First-principles data

compound & symmetry & method & result \\
\hline
Zn4Cs3Sb5O18 & P-1 & r²SCAN+rVV10 & bulk modulus 65 GPa \\
SmSbTe & P4/nmm & r²SCAN+rVV10 & enthalpy of formation -1.37 eV per atom \\